Calculated properties

Calculations on intermetallic Ti4Ru3In [P4/mmm, tetragonal] with GGA-PBEsol yield a resistivity ρ at 300 K of 33 micro-ohm cm.
Calculations on Sr2Mo4Si3GeC2 [I4mm, tetragonal] with rev-vdW-DF2 yield a density of states N(E) averaged over approximately E_F ± 0.4 eV of 0.478 states/eV per atom.